{"formula": "Rh6Zr2B", "sg": "Fm-3m", "xc": "r²SCAN", "volume [Å³ per atom]": 14.3}
{"formula": "La4SeBr5", "sg": "C2/m", "xc": "r2SCAN+rVV10", "permittivity at 633 nm (ε1)": -1.2, "permittivity at 633 nm (ε2)": 5.1}
{"formula": "Ga2CoMn", "sg": "P4/mmm", "xc": "r²SCAN", "nearest neighbours (Co–Ga) [Å]": 2.62, "nearest neighbours (Mn–Ga) [Å]": 2.62}
{"formula": "Ti2ZrMgN", "sg": "P4/mmm", "xc": "r²SCAN", "interband ε2 (3 eV)": 14, "interband ε2 (5 eV)": 6.4}
{"formula": "CeZnB5O10", "sg": "P21/c", "xc": "r2SCAN+U", "elastic constant (C46) [GPa]": -3.3}
{"formula": "UK2Se3", "sg": "C2/m", "xc": "r2SCAN+rVV10", "magnetisation [T]": 0.13, "spin polarisation at Fermi level [%]": 100}
{"formula": "AgK4Cl6", "sg": "P4/mnc", "xc": "r2SCAN+rVV10", "energy above hull [meV/atom]": 22, "cohesive energy [eV/atom]": 3.17, "density [g/cm³]": 2.72}
{"formula": "RbBeI3", "sg": "C2/m", "xc": "r2SCAN+rVV10", "field gradient Vzz (Rb) [×10²¹ V/m²]": 1.49, "field gradient's asymmetry (Rb)": 0.46, "quadrupole coupling size (Rb) [MHz]": 4.83, "highest NQR line (Rb) [MHz]": 2.50, "field gradient Vzz (Be) [×10²¹ V/m²]": -0.157, "field gradient's asymmetry (Be)": 0.71}